GdFe2Ge2 (I4/mmm): calculated and measured properties

Lattice constant a: calculated: PBEsol 3.985 Å; PBE 4.023 Å | experiment: 3.989 Å (ThCr2Si2 type, powder, X-ray diffraction)
Lattice constant c: calculated: PBEsol 9.86 Å; PBE 10.1 Å | experiment: 10.478 Å (ThCr2Si2 type, powder, X-ray diffraction)